{"compound": "CrV2O7", "space_group": "P1", "method": "a learned potential, on a structure that the potential relaxed and DFT didn't", "equilibrium volume V0 from ML force field relaxation only (no DFT relaxation) [Å³/atom]": 15.49, "E_f (MLIP energy and geometry, not DFT-relaxed) [eV per atom]": -2.145, "MLIP energy above competing phases (MLIP-relaxed structure, no DFT relaxation) [meV per atom]": 84}